Computed values

formula  space group  system  functional  remark  result
K2Zn6O7  P42/mnm  (001) in-plane biaxial strain of -1.6%  r2SCAN  -  strain energy 2.912 meV per atom; mean in-plane stress σ_∥ (positive = tensile) -2.257 GPa
In7P5As2  R3m  +2.4% strain along the [0001] axis, no transverse cell relaxation  GFN1-xTB (tight binding)  -  strain energy 4.881 meV per atom; uniaxial stress (tension positive) 2.394 GPa
In3GaSe4  P3m1  -2% biaxial strain in the (10-10) plane  PBE+D3(BJ)  -  strain energy 4.119 meV per atom; mean in-plane stress σ_∥ (positive = tensile) -1.231 GPa
SnSi6C7  I-4m2  +2% (001) biaxial strain, out-of-plane dimension fixed  PET-OMat-S (machine-learned potential)  -  strain energy 12.27 meV per atom; mean in-plane stress σ_∥ (positive = tensile) 8.404 GPa
ordered HgS0.5Te0.5  P3m1  (0001) in-plane biaxial strain of -0.5%  PBEsol  -  strain energy 0.361 meV per atom; mean in-plane stress σ_∥ (positive = tensile) -0.389 GPa
Sc5AlN6  C2/m  uniaxial strain ∥ [100]: +0.5%  PBE  -  strain energy 0.312 meV per atom; uniaxial stress (tension positive) 1.735 GPa
alpha-Ga2O3  R-3c  -1.5% biaxial strain in the (0001) plane  GFN1-xTB (tight binding)  -  strain energy 4.407 meV per atom; mean in-plane stress σ_∥ (positive = tensile) -4.636 GPa
PbSiGe2  P3m1  uniaxial strain ∥ [0001]: -2.25%  SevenNet-0 (machine-learned potential)  -  strain energy 1.556 meV per atom; uniaxial stress (tension positive) -0.803 GPa
Ba3HfTi2O9  Pmm2  uniaxial strain ∥ [010]: -0.8%  SevenNet-0 (machine-learned potential)  -  strain energy 0.597 meV per atom; uniaxial stress (tension positive) -1.716 GPa
Ba2Zr2Ti3O12  R-3  uniaxial strain ∥ [11-20]: +4.5%  rigid-ion Morse (force field)  -  strain energy 5.551 meV per atom; uniaxial stress (tension positive) 1.502 GPa
YScN2  P4/mmm  uniaxial strain ∥ [110]: +1.6%  PBE  -  strain energy 2.843 meV per atom; uniaxial stress (tension positive) 4.387 GPa
InBP2  R3m  (0001) in-plane biaxial strain of +1%  PBE+D3  -  strain energy 1.466 meV per atom; mean in-plane stress σ_∥ (positive = tensile) 1.381 GPa
Ga3PSb2  Imm2  (010) in-plane biaxial strain of -2.4%  WC  -  strain energy 12.68 meV per atom; mean in-plane stress σ_∥ (positive = tensile) -3.266 GPa
ordered MnHg0.5Cd0.5  Fm-3m  +2.4% strain along the [111] axis, no transverse cell relaxation  PBE  doubtful  strain energy 4.494 meV per atom
ordered Cd0.5Zn0.5S  P3m1  uniaxial strain ∥ [1-100]: -1.2%  Stillinger-Weber (force field)  -  strain energy 1.103 meV per atom; uniaxial stress (tension positive) -1.322 GPa
Pt3NiAl4  R3  +2.4% (0001) biaxial strain, out-of-plane dimension fixed  EAM (force field)  -  strain energy 14.51 meV per atom; mean in-plane stress σ_∥ (positive = tensile) 6.079 GPa